crystal; space group; case; functional; remark; result
MnFe6Ge; P-6m2, hexagonal; +3.6% uniaxial deformation along [11-20]; PBEsol+DMFT; -; "largest long-lived d-shell local moment in the paramagnetic state 3.103 μ_B; largest equal-time local magnetic moment of any d shell 3.378 μ_B"
Ru3Ir4; I4/mmm, tetragonal; -; PBEsol+DMFT; -; "largest long-lived d-shell local moment in the paramagnetic state 0.137 μ_B; largest equal-time local magnetic moment of any d shell 1.593 μ_B; quasiparticle mass enhancement 1/Z 1.096"
Zr3IrPdIn3; P-6, hexagonal; -; PBEsol+DMFT; -; "largest long-lived d-shell local moment in the paramagnetic state 0.011 μ_B; largest equal-time local magnetic moment of any d shell 0.792 μ_B; quasiparticle mass enhancement 1/Z 1.003"
WFeRu6; P4/mmm, tetragonal; -; PBEsol+DMFT; not the ground state; "largest long-lived d-shell local moment in the paramagnetic state 1.164 μ_B; largest equal-time local magnetic moment of any d shell 2.157 μ_B; quasiparticle mass enhancement 1/Z 1.616"
Sr2FeIr4Ge3; P-4m2, tetragonal; +0.75% uniaxial deformation along [110]; PBEsol+DMFT; -; "largest long-lived d-shell local moment in the paramagnetic state 2.488 μ_B; largest equal-time local magnetic moment of any d shell 2.726 μ_B"
RuPt3; P4/nmm, tetragonal; under 10 GPa; PBEsol+DMFT; -; "largest long-lived d-shell local moment in the paramagnetic state 0.133 μ_B; largest equal-time local magnetic moment of any d shell 1.595 μ_B; quasiparticle mass enhancement 1/Z 1.046"
Co; Pm-3n; -; PBEsol+DMFT; -; "largest long-lived d-shell local moment in the paramagnetic state 0.944 μ_B; largest equal-time local magnetic moment of any d shell 1.658 μ_B; quasiparticle mass enhancement 1/Z 2.527"
Sr4Hf3RuO12; P4/mmm, tetragonal; -; PBEsol+DMFT; -; "largest long-lived d-shell local moment in the paramagnetic state 1.487 μ_B; largest equal-time local magnetic moment of any d shell 1.954 μ_B; quasiparticle mass enhancement 1/Z 3.824"
NiAlAsSe; R3m, rhombohedral; same cell size and shape as ZnAlAsSe; PBEsol+DMFT; -; "largest long-lived d-shell local moment in the paramagnetic state 0.426 μ_B; largest equal-time local magnetic moment of any d shell 1.102 μ_B; quasiparticle mass enhancement 1/Z 1.650"
NiCN2 (nickel cyanamide); P6_3/mmc, hexagonal; -; PBEsol+DMFT; not the ground state; "largest long-lived d-shell local moment in the paramagnetic state 1.700 μ_B; largest equal-time local magnetic moment of any d shell 1.789 μ_B"
FeCoNi4; C2/m, monoclinic; -; PBEsol+DMFT; -; "largest long-lived d-shell local moment in the paramagnetic state 2.362 μ_B; largest equal-time local magnetic moment of any d shell 2.653 μ_B"
Ir3Co4; R3m, rhombohedral; -; PBEsol+DMFT; -; "largest long-lived d-shell local moment in the paramagnetic state 0.890 μ_B; largest equal-time local magnetic moment of any d shell 1.655 μ_B; quasiparticle mass enhancement 1/Z 1.957"
NbMo3Se7Te; P3m1, trigonal; (0001) in-plane biaxial strain of -1%; PBEsol+DMFT; -; "largest long-lived d-shell local moment in the paramagnetic state 0.228 μ_B; largest equal-time local magnetic moment of any d shell 1.765 μ_B; quasiparticle mass enhancement 1/Z 1.133"
MnIrCoAl; F-43m, cubic; -; PBEsol+DMFT; -; "largest long-lived d-shell local moment in the paramagnetic state 3.495 μ_B; largest equal-time local magnetic moment of any d shell 3.674 μ_B"
CoPd2PtSe6; R-3, rhombohedral; -; PBEsol+DMFT; -; "largest long-lived d-shell local moment in the paramagnetic state 0.309 μ_B; largest equal-time local magnetic moment of any d shell 1.430 μ_B; quasiparticle mass enhancement 1/Z 1.170"
Ba2CuO3; Immm, orthorhombic; (001) in-plane biaxial strain of +2.4%; PBEsol+DMFT; -; "largest long-lived d-shell local moment in the paramagnetic state 0.045 μ_B; largest equal-time local magnetic moment of any d shell 0.670 μ_B; quasiparticle mass enhancement 1/Z 1.150"